Task: estimate the r2SCAN result for TlScC2O6 (C2/c, monoclinic).
Answer: computed least direct gap 4.40 eV and computed band gap with spin-orbit coupling 4.17 eV

Q: What does r2SCAN give for PuScRa2O6 (Fm-3m, cubic)?
A: The computed least direct gap is 1.03 eV and the computed band gap with spin-orbit coupling is 1.27 eV.

Task: estimate the r2SCAN+rVV10 result for Ga2CuTe3I (Cm, monoclinic).
Answer: computed least direct gap 0.73 eV and computed band gap with spin-orbit coupling 0.60 eV

Task: estimate the HSE06 result for 4H-Ge (P63/mmc).
Answer: computed least direct gap 0.57 eV, computed band gap with spin-orbit coupling 0.47 eV and computed least direct gap with spin-orbit coupling 0.47 eV

Q: What does GW (G0W0 from r2SCAN) give for Al5C3N (P63/mmc, hexagonal)?
A: The computed least direct gap is 3.40 eV, the quasiparticle weight at valence top is 0.78 and the quasiparticle weight at conduction bottom is 0.81.

Q: What does HSE06 give for CrLi7N4 (P42/nmc, tetragonal)?
A: The computed least direct gap is 1.77 eV.

Task: estimate the HSE06 result for Fr2NaAcBr6 (Fm-3m).
Answer: computed least direct gap 5.28 eV, computed band gap with spin-orbit coupling 5.18 eV and computed least direct gap with spin-orbit coupling 5.18 eV

Q: What does HSE06 give for VHg2KBr8 (P-1, triclinic)?
A: The computed least direct gap is 2.51 eV and the computed band gap with spin-orbit coupling is 2.48 eV.

Q: What does HSE06 give for ZnNa2Cs2As2 (R-3m, rhombohedral)?
A: The computed least direct gap is 1.33 eV and the computed band gap with spin-orbit coupling is 1.25 eV.

Q: What does r2SCAN+U+rVV10 give for MnRb2HCl6 (I4/mmm, tetragonal)?
A: The computed least direct gap is 1.54 eV.

Q: What does HSE06 give for PuInSrBr6 (P-31c, trigonal)?
A: The computed least direct gap is 2.73 eV.

Task: estimate the HSE06 result for InSbS4 (Imma).
Answer: computed least direct gap 0.97 eV, computed band gap with spin-orbit coupling 0.89 eV and computed least direct gap with spin-orbit coupling 0.98 eV

Task: estimate the HSE06 result for YPbF5 (C2/c, monoclinic).
Answer: computed least direct gap 6.77 eV, computed band gap with spin-orbit coupling 6.06 eV and computed least direct gap with spin-orbit coupling 6.27 eV

Task: estimate the HSE06 result for WTaCa2O6 (P21/c, monoclinic).
Answer: computed least direct gap 2.00 eV

Q: What does r2SCAN+rVV10 give for PaOSBr (R3m, rhombohedral)?
A: The computed least direct gap is 1.94 eV and the computed band gap with spin-orbit coupling is 1.41 eV.

Task: estimate the HSE06 result for CaAg2TlF8 (P2/m, monoclinic).
Answer: computed least direct gap 0.31 eV

Task: estimate the HSE06 result for VNbRa2O6 (I4/mmm, tetragonal).
Answer: computed least direct gap 1.92 eV and computed band gap with spin-orbit coupling 1.86 eV

Task: estimate the HSE06 result for TiMnTlCl6 (Cc, monoclinic).
Answer: computed least direct gap 2.63 eV and computed band gap with spin-orbit coupling 2.62 eV

Q: What does r2SCAN+rVV10 give for Pt2IrO6 (C2/m)?
A: The computed least direct gap is 0.47 eV.

Q: What does HSE06 give for CrCoLi4O6 (C2, monoclinic)?
A: The computed least direct gap is 2.36 eV.

Q: What does HSE06 give for NpOF4 (I4/m)?
A: The computed least direct gap is 3.91 eV.

Task: estimate the r2SCAN+rVV10 result for C15H12ClN5O (P21).
Answer: computed least direct gap 3.11 eV

Q: What does r2SCAN+rVV10 give for HgRbCl3 (C2/m, monoclinic)?
A: The computed least direct gap is 3.14 eV and the computed band gap with spin-orbit coupling is 3.11 eV.

Task: estimate the HSE06 result for Ga6ZnPb5S15 (Ama2, orthorhombic).
Answer: computed least direct gap 3.10 eV, computed band gap with spin-orbit coupling 2.65 eV and computed least direct gap with spin-orbit coupling 2.65 eV
As measured, it has a band gap of 2.32 eV (orthorhombic).